Calculated properties

Within PBEsol, Li3PSSe3 [Cm] is found to have a mh* (harmonic average over directions) of 0.968 mₑ, a G_VRH of 9.37 GPa, a VRH Young's modulus of 25.43 GPa, a VRH Poisson's ratio of 0.357 and an aggregate compressional wave velocity VP of 3.695 km s⁻¹.

V2CuAl [I4/mmm] was studied in PBEsol, where its minimum optical phonon frequency ω_min at the Γ point (imaginary modes negative) equals 196.0 cm^-1.